First-principles data

According to r2SCAN+rVV10, a freestanding (100)-oriented ZrO2 thin film 6 cation layers thick, cut from the ferroelectric orthorhombic Pca2_1 phase (polar axis c, in-plane lattice relaxed, with areas as cut, bare) (remark: not checked against measurements; the film left that phase as it relaxed, and what it became depends on the search) has an in-plane ε_max relative to the bulk lattice parameters, tensile positive of 8.14 % and a ΔE_relax for the in-plane lattice, positive when relaxing lowers the energy of 122.0 meV per cation.